First-principles data

According to transition-state theory on rev-vdW-DF2//r²SCAN+rVV10, the reaction C4H10O3P* + H2 → BuPO3H2 + H* at a full inhibitor layer of butylphosphonic acid (bound by BuPO3H2 + OH* → PC4H10O3* + H2O; 3.4 per nm²) on OH-terminated amorphous SiO2 (4.1 OH nm⁻²) (1.45 nm² cell, gas at 10 Pa) (remark: r2SCAN+rVV10 missed its lab check on layers' densities and losses; one patch of a glass that a learned potential made; the slab has a lower form) has a Arrhenius activation energy of the reaction from the adsorbed state (250 °C) of 1.44 eV, a log10 of the rate constant of the reaction from the adsorbed state in s⁻¹ (250 °C) of -4.7, a log10 of the reverse rate constant in s⁻¹ (250 °C) of 3.9, a Arrhenius activation energy of desorption of the gaseous product (250 °C) of 1.12 eV, a log10 of the rate constant of desorption of the gaseous product in s⁻¹ (250 °C) of 8.6 and a log10 of the reaction probability per collision (250 °C) of -17.8.